crystal; space group; method; average volume per atom [Å³ per atom]
BiAcO₂Se; #107; DFT (r2SCAN); 20.7